Computed values

monoclinic ScBi2S4Cl(010) slab in No. 12, 5.9 Å film by hybrid DFT (HSE06) => mean distance to the closest neighbouring atom 2.530 Å, film thickness t from the outermost nuclear positions 4.189 Å, minimum interatomic distance 2.367 Å
La2Y6Ge3Se5 in R-3m by PET-OMat-S (machine-learned potential) => second-order elastic constant C44 52.18 GPa, Γ-point frequency of the computational cell's topmost phonon branch 201.4 cm-1, energy relative to the composition-weighted average of La8Ge3Se5 and Y8Ge3Se5 in their R-3m forms 38.02 meV/atom, Poisson's ratio (Voigt–Reuss–Hill average) 0.253, polycrystalline longitudinal elastic wave velocity vl 4.539 km s⁻¹, aggregate shear-wave velocity VS 2.612 km s⁻¹